DFT results

## orthorhombic ZnAs (010) surface, 3.7 Å thick
DFT (PBE) results
electron affinity χ: 3.61 eV

## Sn2S3Se [Pm], isolated sheet, number of layers: 3
HSEsol results
remark: doubtful
electron affinity χ: 5.08 eV

## In2AlP3 (100) surface [Imm2], 8.1 Å thick
HSE06@PBE results
electron affinity χ: 3.74 eV

## InGaSeTe [R3m], sheet, 3 layers
optB88-vdW results
remark: doubtful
electron affinity χ: 4.87 eV

## SiO2 [Pna21], (100) surface, 10.2 Å film
RPBE results
electron affinity χ: 4.34 eV
experiment: SiO2 (amorphous): electron affinity = 0.9 eV (300 K, approximate)

## SnSSe, neutral Se-on-Sn antisite in a sheet, under +2.4% of biaxial strain in its plane, 36-atom cell
DFT (PBEsol) results
remark: doubtful
electron affinity χ: 5.14 eV

## LaLuO3 (11-20) surface [P3m1], 3.8 Å thick
DFT (PBE) results
electron affinity χ: 1.65 eV

## wurtzite InAs [P63mc], (10-10) surface, 14.9 Å film
r2SCAN meta-GGA results
electron affinity χ: 4.36 eV
experiment: InAs (cubic, F-43m): electron affinity = 4.9 eV

## zinc-blende GaP [F-43m], (110) surface, 11.5 Å film
PBE+D4 results
electron affinity χ: 4.16 eV
experiment: electron affinity = 3.45 eV (single crystal, (110) face, cleaved surface, approximate preliminary value, photoemission)

## Li2Zn2PAs (11-20) surface [R3m], 6.2 Å thick
DFT-LDA results
electron affinity χ: 3.63 eV

## TiSiN2O (010) surface [Cc], 5.8 Å thick
HSE06 hybrid DFT results
electron affinity χ: 2.93 eV

## CaHfO2F2 (11-20) surface [R3m], 3.7 Å thick
DFT (PBEsol) results
electron affinity χ: 1.56 eV

## Sb2S3 [Pnma], sheet, 2 layers
HSE06 hybrid DFT results
electron affinity χ: 3.96 eV

## ScAlN2 (11-20) surface [R3m], 9.7 Å thick
HSEsol results
electron affinity χ: 1.84 eV

## GeSb2Se2Te2 [R3m], sheet, 2 layers
rev-vdW-DF2 results
remark: doubtful
electron affinity χ: 5.23 eV

## Ga2AlP2As (010) surface [Imm2], 5.9 Å thick
DFT (PBEsol) results
electron affinity χ: 5.12 eV

## rutile GeO2 (101) surface, 4.8 Å thick
r2SCAN meta-GGA results
electron affinity χ: 4.54 eV

## Al2GaP2As (11-20) surface [P3m1], 3.9 Å thick
DFT-LDA results
electron affinity χ: 3.81 eV

## CdHgSeTe (11-20) surface [P3m1], 9.1 Å thick
r2SCAN meta-GGA results
electron affinity χ: 4.20 eV

## Ga2Al2SbAs3 (11-20) surface [R3m], 8.3 Å thick
r2SCAN meta-GGA results
electron affinity χ: 4.00 eV

## CdZnSeTe [P3m1], (11-20) surface, 8.6 Å film
DFT (PBE) results
electron affinity χ: 3.79 eV

## LiGaSe2, film with its surfaces parallel to the (11-20) planes, slab thickness of about 8 Å, indexed in the ordered cell, Se atoms nearest the surface replaced with Te
r2SCAN+D4 results
electron affinity χ: 4.35 eV

## InAlPAs (11-20) surface [R3m], 8.2 Å thick
r2SCAN meta-GGA results
electron affinity χ: 3.92 eV

## GaAlNP (11-20) surface [P3m1], 8.6 Å thick
HSE06 hybrid DFT results
electron affinity χ: 3.23 eV